Computed values

## bare Ir(111), C atom (bonded to 3 H and O; one of 4 alike) of intact adsorbed Ti(OMe)4, coverage 0.98 per nm²
r²SCAN ΔSCF on r²SCAN+rVV10 geometries results
remark: its lab check passed, but had no case like this
core-level C 1s binding energy (from the Fermi level, calibrated to one measured line): 285.95 eV

## diamond(111), with one H on each top C atom, surface C atom (bonded to 3 C, and to Si of the adsorbate; 0.1 Å above the adsorbate-free surface's top heavy atom) beside the adsorbed product of the step C-H* + SiMe3(NMe2) → C-SiMe3* + HNMe2, coverage 1.14 per nm²
HSE06 ΔSCF on r²SCAN+rVV10 geometries results
remark: its lab check passed, but had no case like this; the product may have lower forms
core-level C 1s binding energy (from the vacuum level of the adsorbate-free surface, calibrated to one measured line): 288.18 eV
core-level C 1s binding-energy shift (relative to the substrate's own line): -0.04 eV

## clean W(110) surface, C atom (bonded to 2 H, N and C; one of 3 alike) of intact adsorbed Hf(NEtMe)4, areal coverage of 0.67 per square nanometer
r²SCAN ΔSCF on r²SCAN+rVV10 geometries results
remark: its lab check passed, but had no case like this
core-level C 1s binding energy (from the Fermi level, calibrated to one measured line): 285.62 eV

## bare Ru(0001), C atom (bonded to H and 2 C, and to Ru of the surface; one of 4 alike) of intact adsorbed (benzene)(1,3-cyclohexadiene)ruthenium, coverage 0.99 per nm²
RPBE ΔSCF on r²SCAN+rVV10 geometries results
remark: its lab check passed, but had no case like this; partly dissociated, with a bond stretched by over 18%
core-level C 1s binding energy (from the Fermi level, calibrated to one measured line): 283.95 eV